Simulation summary

crystal & symmetry & case & method & remark & result \\
\hline
CsGeO6I & #149 & neutral I_i defect, periodic cell with 27 atoms & r2SCAN+D3(BJ)-ATM & - & calculated largest eigenvalue gap in the neighborhood of the Fermi level 1.868 eV; calculated occupied-unoccupied gap 0.000 eV \\
molybdenum diarsenide(010) surface & #12 & film 4.9 angstroms in thickness & GAM & - & work function Φ 4.49 eV \\
La3Bi2Se & - & film with its surfaces parallel to the (10-10) planes, approximately 12 Å thick, indexed in the ordered unit cell, with Mo on the outermost Bi sites & GGA-PBEsol & - & magnetization M 0.10 μB per atom \\
RuCo2GeSi2 & P4mm & - & GGA-PBEsol & - & lattice constant a 2.865 Å; c 8.456 Å; mass density 8.319 g/cm³; average nearest-neighbor distance 2.435 Å; mean Ge–neighbor distance (14 nearest neighbors) 2.699 Å \\
Li4WO5 & #2 & Pb_Li defect (site 2 of 5), substitution level 1/16 & AM05 & doubtful & total spin moment per cell 0.498 μ_B; largest local spin magnetic moment μ_spin 0.097 μ_B \\
sodium yttrium oxide & #15 & neutral V_Na defect (site 2 of 2), 32-atom cell, chemical potentials of the pure elements & r²SCAN & doubtful: it includes the strain energy of another functional's geometry & formation energy 4.37 eV \\
HfZrCS & #187 & N_C defect, substitution level 1/8 & vdW-DF-cx & - & average DOS within approximately ±0.4 eV of the Fermi level 0.245 states/eV per atom \\
SnSi5N8 & Pm & Ge substituting for Si (site 5 of 5), 1 in 10 & GW (G0W0@r2SCAN) & - & calculated largest eigenvalue gap in the neighborhood of the Fermi level 4.829 eV; calculated occupied-unoccupied gap 4.829 eV \\
hexagonal LaH3O3 & P63/m & - & HISS & - & calculated band gap 6.27 eV \\
rhombohedral BiAlO3 & R3c & Ta substituting for Bi, 1 in 8 & GGA-PBEsol & doubtful: the moment doesn't fit the electron count, so bands are partly filled on this k-mesh & calculated largest eigenvalue gap in the neighborhood of the Fermi level 2.829 eV; calculated occupied-unoccupied gap 0.000 eV \\
CuZn3Ga(110) surface & #63 & film 8.1 angstroms in thickness & vdW-DF-C09 & - & average DOS within approximately ±0.2 eV of the Fermi level 0.314 states/eV per atom \\
CdZn5S5Se & #8 & neutral V_S defect (site 5 of 5), periodic cell with 36 atoms & WC & - & calculated largest eigenvalue gap in the neighborhood of the Fermi level 1.510 eV; calculated occupied-unoccupied gap 1.510 eV \\